DD-r²SCANH gives Mg2Cd4Se3Te3 (Cm) a calculated maximum gap around the Fermi energy of 1.863 eV and a calculated ε(lowest unoccupied) − ε(highest occupied) of 1.863 eV. vdW-DF-cx predicts that Zn_In in a sheet of ordered In0.5Ga0.5Te (site fraction 1/9) (remark: doubtful) has a work function of 5.13 eV. DFT-HSE06 predicts that a (1 1 0) slab of Nb-Mo compound NbMo (Fd-3m, cubic) (film thickness 9.0 Å) has a work function of 4.46 eV. DFT-PBEsol predicts that ZnCd3S3Te (P3m1, trigonal) has a C44 of 13.07 GPa, a Poisson's ratio (Voigt–Reuss–Hill average) of 0.368, a longitudinal acoustic velocity (polycrystalline average) of 3.886 km s⁻¹, a v_t (polycrystal) of 1.778 km s⁻¹ and a Debye temperature from elastic constants of 202.9 K. rVV10 gives Sb substituting for Al in PdAl2 (Fm-3m) (1 in 32) (remark: doubtful) a near-Fermi-level density of states (DOS, window half-width ≈ 0.4 eV) of 0.338 states/eV per atom. PET-OMat-S (machine-learned potential) predicts that a (1 0 0) slab of YbCuAs2 (ytterbium copper arsenide) (P4/nmm, tetragonal) (film thickness 5.8 Å) has an E_surf of 1.15 J/m2. DFT-r2SCAN predicts that Cd_Pt in L10 PtNi (12.5% Cd doping) has a near-Fermi-level density of states (DOS, window half-width ≈ 0.4 eV) of 1.091 states/eV per atom. r²SCAN+D3(BJ) predicts that the Sc-Cu-In compound ScCu9In2 (C2/m, monoclinic) has a near-Fermi-level density of states (DOS, window half-width ≈ 0.4 eV) of 0.455 states/eV per atom. r²SCAN+SOC predicts that Hf_Ti in Ti2Te (titanium telluride) (I4/mmm, tetragonal) (site fraction 1/18) has a near-Fermi-level density of states (DOS, window half-width ≈ 0.4 eV) of 0.808 states/eV per atom. rVV10 gives CoPd3Se6 (R-3) (remark: doubtful: it includes the strain energy of another functional's geometry) a ΔE_f of -0.21 eV atom⁻¹. DFT (LDA) predicts that Pb_Bi in Zr-Rh-Bi compound Zr6RhBi2 (P-62m, hexagonal) (site fraction 1/6) (remark: doubtful: it includes the strain energy of another functional's geometry) has a substitution energy E_sub of 0.50 eV. DFT-HSE06 predicts that a (1 1 0) slab of Ti-Pd-Cu compound Ti2PdCu2 (P4/nmm, tetragonal) (film thickness 9.0 Å) has a near-Fermi-level density of states (DOS, window half-width ≈ 0.2 eV) of 0.490 states/eV per atom. DFT-PBEsol predicts that Cl_i× in KNiIrCl6 (potassium nickel iridium chloride) (P312, trigonal) (27 atoms per supercell) (remark: doubtful: the moment doesn't fit the electron count, so bands are partly filled on this k-mesh) has a calculated maximum gap around the Fermi energy of 0.960 eV and a calculated ε(lowest unoccupied) − ε(highest occupied) of 0.000 eV. DFT-PBEsol gives a (1 1 0) slab of cesium peroxide (Cmce, orthorhombic) (film thickness 8.0 Å) a CBM depth below vacuum of 0.86 eV. r²SCAN+D3(BJ) predicts that the Ta-Mo compound Ta4Mo (I4/m, tetragonal) has a volume per atom of 17.3 Å³/atom. r²SCAN+rVV10 gives the (10-10) surface of WCo (R-3m) (6.2 Å film) a work function of 4.75 eV. DFT-r2SCAN predicts that a (0 1 0) slab of Hg3SeTe2 (Imm2, orthorhombic) (film thickness 13.6 Å) has a calculated E_g of 0.41 eV. r²SCAN+D3(BJ)-ATM gives a (0 0 1) slab of LiPoO2Br (P21/m, monoclinic) (film thickness 21.5 Å) a CBM depth below vacuum of 3.89 eV. LAK gives HfZrIr2Sb2 (hafnium zirconium iridium antimonide) (P-42m, tetragonal) (remark: doubtful: it includes the strain energy of another functional's geometry) an energy of mixing ΔE_mix (reference states: HfIrSb and ZrIrSb, both in space group P-42m) of -7.405 meV per atom. MS-B86bl gives HfKBr2Cl (Cmcm, orthorhombic) (remark: doubtful: it includes the strain energy of another functional's geometry) a ΔE_f of -1.26 eV atom⁻¹. DFT-r2SCAN predicts that the Mo-Rh-Co compound MoRhCo2 (P3m1, trigonal) has a net spin moment of 0.91 Bohr magnetons per atom. DFT-r2SCAN gives Ti_Bi (3-fold site) in pilsenite (Bi4Te3) (R-3m, rhombohedral) (site fraction 1/16) a cell parameter a of 4.472 angstrom, a c lattice constant of 42.15 angstrom, a mean distance between the dopant and its 3 nearest neighbours of 2.987 angstrom and a relative variation of the volume per atom of -3.309 %. DFT-PBEsol predicts that Vac_Pd× (site 3 of 5) in Mg-Pd-In compound MgPd14In (P4/mmm, tetragonal) (32 atoms per supercell) has a near-Fermi-level density of states (DOS, window half-width ≈ 0.4 eV) of 1.210 states/eV per atom. DFT-r2SCAN gives the (10-10) surface of Ti6N2O (P-31m) (17.8 Å film) an average nearest-neighbor distance of 2.055 angstrom, a slab thickness d between the centres of the outermost atoms of 16.32 angstrom and a shortest interatomic contact of 1.916 angstrom.